DFT (r2SCAN) gives TbThAl4 (#191) a crystal density of 6.34 g/cm^3 and a total DOS at the Fermi energy of 0.309 per eV per atom.
DFT (r2SCAN) gives NdAl3C3 (#194) a V/N of 13.2 Å^3/atom.
hybrid DFT (HSE06) predicts that HfSnS4 (#164) has a calculated energy gap of 1.91 eV.
PBE (frozen lattice) gives the In primary knock-on atom in InAs strained by +2.5% an atomic displacement threshold energy (E_d) of 7.33 eV, a minimum incident electron energy to displace an atom of 297 keV, a Frenkel energy of 5.84 eV and a barrier to recombination of 1.49 eV.
DFT (PBE) predicts that the (210) surface of CeOs3 (Pm-3m) has a work function φ of 3.59 eV.
DFT (r2SCAN) predicts that the (012) surface of WFeP (Pnma) has a γ_surf of 2.04 J/m².
r²SCAN+rVV10 gives Zn3(PO4)2 (P1) a calculated smallest direct band-gap energy E_g,dir of 4.21 eV.
DFT (r2SCAN) predicts that CrVO5 (Cm) has a calculated smallest direct band-gap energy E_g,dir of 1.83 eV.
rev-vdW-DF2 gives TiSeS (#156) a crystal density of 4.25 g/cm^3, an energy above the convex hull of competing phases of 8 meV per atom and a total DOS at the Fermi energy of 0.27 per eV per atom.
DFT (PBE) predicts that CeTh3 (#221) has a crystal density of 11.19 g/cm^3, an energy above the convex hull of competing phases of 4 meV per atom, a cohesive energy of 5.81 eV atom⁻¹ and a total DOS at the Fermi energy of 1.69 per eV per atom.
DFT (r2SCAN) gives Cs2Ag2SnS4 (P2/c) a crystal density of 4.35 g/cm^3, an energy above the convex hull of competing phases of 33 meV per atom and a cohesive energy of 3.24 eV atom⁻¹. Experiment gives Cs2Ag2SnS4 (orthorhombic) a density of 4.796 g/cm³ (calculated from X-ray cell).
PBE0 predicts that cesium hexafluoroplatinate(IV) (#225) has a calculated smallest direct band-gap energy E_g,dir of 5.95 eV and a crystal density of 4.90 g/cm^3.